DFT results

Crystal & Space group & Case & Method & Remark & Result & experimental value \\
\hline
SrSnH6 & Fm-3m & - & SevenNet-0 (machine-learned potential) & - & formation enthalpy 0.0 eV/atom & - \\
Li4PoTe & P4/mmm, no. 123 & - & r2SCAN & - & ε_∞ (isotropic average) 4.904; isotropically averaged refractive index n(λ → ∞) 2.215; n_e − n_o -0.003 & - \\
BaGaAlSe4 & P4/nbm, no. 125 & -1.5% biaxial strain in the (001) plane & r2SCANh & - & calculated bandgap 2.8 eV & - \\
Pt2S3Te & P3m1 & - & r2SCAN+D3(BJ) & without LO-TO splitting & highest optical phonon frequency at Γ 332 cm⁻¹ & - \\
Cd4ZnS5 & R3m, no. 160 & - & SevenNet-l3i5+D3(BJ) (machine-learned potential) & - & volume 24 Å³/atom & - \\
Ca2VO4 & Fd-3m, no. 227 & - & HSE06 & - & maximum spin magnetic moment on a single atom 0.996 μB & - \\
Cd3Nb2O8 & C2/m, no. 12 & - & r2SCAN & - & directional harmonic mean hole mass ⟨1/m_h*⟩⁻¹ 2.030 m₀ & - \\
La2Ir2Cu & Immm, no. 71 & - & vdW-DF-cx & doubtful: it includes the strain energy of another functional's geometry & formation enthalpy -0.5 eV/atom & - \\
K2VBr3F & Immm, no. 71 & - & HSE06 & not the ground state & volume 27 Å³/atom & - \\
Ta2NbWRu2 & Cmmm, no. 65 & +3% uniaxial strain along [001], other dimensions held & HSE06 & - & min. optical phonon freq. at Γ (imag. as negative) 94.47 cm⁻¹ & - \\
3R beta-CuCNS & R3m & - & HSE06 & - & calculated bandgap 3.4 eV & optical gap = 3.6 eV (β, p-type, absorption edge at 345 nm, diffuse reflectance) \\
PdZn5 & P2/m, no. 10 & - & r2SCAN+SOC & - & calculated bandgap 0.0 eV & - \\
AgAuCdSiS4 & I-4 & - & LDA & - & effective mass of electrons 0.14 m₀ & - \\
CaY2Ag2Au & I4mm, no. 107 & - & r2SCAN & - & formation enthalpy -0.5 eV/atom & - \\
Cd3HgSTe3 & R3m & - & r2SCAN & doubtful: the gap is so narrow that the bands may be inverted & effective mass of electrons 0.04 m₀ & - \\
Cd2SSe & R3m, no. 160 & - & r2SCAN & - & cell length a 4.244 Å; length of lattice vector c 20.83 Å; ρ_calc 5.151 g/cm^3; mean distance to the closest neighbouring atom 2.573 Å & - \\
PdIn2 & I4/mcm, no. 140 & - & HSE12s & - & calculated bandgap 0.0 eV & - \\
NiCu & R-3m, no. 166 & - & HSE06 & - & volume 12 Å³/atom & - \\
RbKPo & I-4m2, no. 119 & - & r2SCAN & - & ε_∞ (isotropic average) 3.537; isotropically averaged refractive index n(λ → ∞) 1.881 & - \\
Ta2AlC & R3m, no. 160 & - & PBEsol & - & min. optical phonon freq. at Γ (imag. as negative) 138.6 cm⁻¹ & - \\
NaTl2TaO4 & Cm, no. 8 & - & PBEsol & - & bulk modulus 30 GPa & - \\
Sn4PbSe5 & I4/m, no. 87 & - & SOGGA & - & calculated bandgap 0.0 eV & - \\
Rb2H2Te & C2/c & - & r2SCAN & - & min. optical phonon freq. at Γ (imag. as negative) -69.66 cm⁻¹; ε_∞ (isotropic average) 3.270; isotropically averaged refractive index n(λ → ∞) 1.808 & - \\
InAlZn2 & P4/mmm & - & PBEsol & - & min. optical phonon freq. at Γ (imag. as negative) 23.59 cm⁻¹ & - \\